## monoclinic PrMo2SbO9 (space group C2/c, No. 15)
DFT (r2SCAN) results
splitting of the top two valence bands: 0.00 eV

## orthorhombic CsK2I3 (space group Immm, No. 71)
r2SCAN+rVV10 results
splitting of the top two valence bands: 0.00 eV

## orthorhombic Si(NH3)2F4·2NH3 (space group Cmce, No. 64)
r2SCAN+rVV10 results
splitting of the top two valence bands: 0.00 eV

## monoclinic C2H2N4O3 (space group P2_1/c, No. 14)
r2SCAN+rVV10 results
splitting of the top two valence bands: 0.00 eV

## orthorhombic CsHg2AlSe4 (space group I222, No. 23)
r2SCAN+rVV10 results
splitting of the top two valence bands: 0.06 eV

## Cs2HgGeS4 (space group C2)
r2SCAN+rVV10 results
splitting of the top two valence bands: 0.02 eV

## monoclinic Rb2KBP2 (space group C2/c, No. 15)
r2SCAN+rVV10 results
splitting of the top two valence bands: 0.01 eV

## Ba3AlSe4Cl (space group Pnma)
r2SCAN+rVV10 results
splitting of the top two valence bands: 0.00 eV

## cubic zinc hexafluorozirconate (space group Fm-3m, No. 225)
DFT (r2SCAN) results
splitting of the top two valence bands: 0.00 eV

## triclinic C15H15N3O2S (space group P-1, No. 2)
r2SCAN+rVV10 results
splitting of the top two valence bands: 0.06 eV

## triclinic C15H13N3OS2 (space group P-1, No. 2)
r2SCAN+rVV10 results
splitting of the top two valence bands: 0.01 eV

## Cd4TeSe2S (space group I-42m)
r2SCAN+rVV10 results
splitting of the top two valence bands: 0.00 eV